Computed values

r2SCAN+rVV10 with HSE06 band edges predicts that an IrO<sub>2</sub>(110)/SrTa<sub>4</sub>O<sub>11</sub>(10-12) Schottky contact (remark: this method failed a lab check: a barrier's change between two metals on one substrate) has an electron barrier of 2.80 eV and a hole barrier of 2.11 eV. r2SCAN with HSE06 band edges gives Gd on Si(110) (remark: 4f levels left out) an electron barrier of 0.401 eV and a hole barrier of 0.718 eV. In experiments on Gd on Si, the Schottky barrier for electrons is 0.37 eV (n-type; contact is a silicide of the listed metal). r2SCAN+rVV10 with HSE06 band edges predicts that a Re(10-11)/Mg<sub>4</sub>Ta<sub>2</sub>O<sub>9</sub>(0001) Schottky contact (remark: this method failed a lab check: a barrier's change between two metals on one substrate) has an electron barrier of 1.91 eV and a hole barrier of 3.98 eV. r2SCAN+rVV10 with HSE06 band edges gives the Pt(111)–Sr-ended orthorhombic perovskite-type SrZrO<sub>3</sub>(010) interface an electron barrier of 2.64 eV. r2SCAN+rVV10 with HSE06 band edges gives P42/mnm IrO2(110) on Fm-3m Mg2Sn(110) (remark: this method failed a lab check: a barrier's change between two metals on one substrate) an electron barrier of -0.111 eV and a hole barrier of 0.152 eV. r2SCAN with HSE06 band edges predicts that a Pt contact on Cd<sub>2</sub>SeTe(001) (remark: this method failed a lab check: a barrier's change between two contacts on one III–V crystal; this method failed a lab check: a barrier's change between two nitrides or other such compounds on Si or Ge) has an electron barrier of 0.159 eV and a hole barrier of 0.938 eV. r2SCAN+rVV10 with HSE06 band edges gives a Cu(100)/MgS(100) Schottky contact (remark: this method failed a lab check: a barrier's change between two metals on one substrate) an electron barrier of 1.02 eV and a hole barrier of 2.82 eV. r2SCAN+rVV10 with HSE06 band edges gives a Nb(110)/Cu<sub>2</sub>ZnSiS<sub>4</sub>(010) Schottky contact (remark: this method failed a lab check: a barrier's change between two metals on one substrate) an electron barrier of 1.40 eV and a hole barrier of 1.30 eV. r2SCAN+rVV10 with HSE06 band edges gives a fcc Co(100)/tetragonal BaTiO<sub>3</sub>(100) Schottky contact (remark: this method failed a lab check: a barrier's change between two metals on one substrate) an electron barrier of 0.369 eV and a hole barrier of 2.92 eV. r2SCAN+rVV10 with HSE06 band edges gives a RuAl(100)/InSe(0001) [P-6m2] Schottky contact (remark: this method failed a lab check: a barrier's change between two metals on one substrate) an electron barrier of 0.547 eV and a hole barrier of 0.555 eV. r2SCAN+rVV10 with HSE06 band edges predicts that Sn(100) on Li3PO4(110) (lithiophosphate structure) has an electron barrier of 4.75 eV. r2SCAN+rVV10 with HSE06 band edges predicts that P63/mmc PdTe(10-11) on F-43m ZnTe(110), fit 2 (remark: this method failed a lab check: a barrier's change between two metals on one substrate) has an electron barrier of 1.44 eV and a hole barrier of 0.595 eV. r2SCAN+rVV10 with HSE06 band edges predicts that P63/mmc V2AlC(0001) on P63/mmc AgCoO2(0001) (remark: this method failed a lab check: a barrier's change between two metals on one substrate) has an electron barrier of 1.48 eV and a hole barrier of 1.31 eV. r2SCAN+rVV10 with HSE06 band edges gives an Au(111)/tetragonal ZrO<sub>2</sub>(100) Schottky contact, fit 4 (remark: this method failed a lab check: a barrier's change between two metals on one substrate) an electron barrier of 2.70 eV and a hole barrier of 2.99 eV. Measurements on Au on ZrO2 find a Schottky barrier for electrons of 3.5 eV (ALD film on (100) Si, internal photoemission). r2SCAN+rVV10 with HSE06 band edges gives a MoSi<sub>2</sub>(101)/As<sub>2</sub>Se<sub>3</sub>(010) Schottky contact (remark: this method failed a lab check: a barrier's change between two metals on one substrate) an electron barrier of 1.16 eV and a hole barrier of 0.809 eV. r2SCAN+rVV10 with HSE06 band edges gives Fd-3m LaMg2(110) on F-43m BeS(110) (remark: this method failed a lab check: a barrier's change between two metals on one substrate) an electron barrier of 1.21 eV and a hole barrier of 2.86 eV. r2SCAN+rVV10 with HSE06 band edges gives a Ni<sub>2</sub>Si(001)/Sr<sub>2</sub>GeSe<sub>4</sub>(010) Schottky contact (remark: this method failed a lab check: a barrier's change between two metals on one substrate) an electron barrier of 0.701 eV and a hole barrier of 1.93 eV. r2SCAN+rVV10 with HSE06 band edges predicts that a TiN(100)/ZnAl<sub>2</sub>Te<sub>4</sub>(100) Schottky contact (remark: this method failed a lab check: a barrier's change between two metals on one substrate) has an electron barrier of 1.65 eV and a hole barrier of 0.546 eV. r2SCAN+rVV10 with HSE06 band edges predicts that a MnPd(001)/cubic PbTiO<sub>3</sub>(100) Schottky contact (remark: this method failed a lab check: a barrier's change between two metals on one substrate) has an electron barrier of 0.209 eV and a hole barrier of 2.50 eV. r2SCAN+rVV10 with HSE06 band edges gives a PrHg(110)/c-BN(110) Schottky contact (remark: this method failed a lab check: a barrier's change between two metals on one substrate; 4f levels left out) an electron barrier of 2.43 eV and a hole barrier of 3.36 eV. r2SCAN+rVV10 with HSE06 band edges predicts that a Rh(100)/Ba<sub>4</sub>As<sub>2</sub>O(001) Schottky contact (remark: this method failed a lab check: a barrier's change between two metals on one substrate) has an electron barrier of 0.110 eV and a hole barrier of 1.02 eV. r2SCAN+rVV10 with HSE06 band edges predicts that a PtCoO<sub>2</sub>(0001)/Si<sub>2</sub>N<sub>2</sub>O(010) Schottky contact, fit 3 (remark: this method failed a lab check: a barrier's change between two metals on one substrate) has an electron barrier of 4.58 eV and a hole barrier of 2.07 eV. r2SCAN+rVV10 with HSE06 band edges gives P4/mmm MnPt(001) on I4/mmm Ba2ZrO4(001) (remark: this method failed a lab check: a barrier's change between two metals on one substrate) an electron barrier of 3.27 eV and a hole barrier of 1.34 eV. r2SCAN+rVV10 with HSE06 band edges predicts that a LaSb(100)/NaBiO<sub>3</sub>(0001) Schottky contact (remark: this method failed a lab check: a barrier's change between two metals on one substrate) has an electron barrier of -0.739 eV and a hole barrier of 3.37 eV.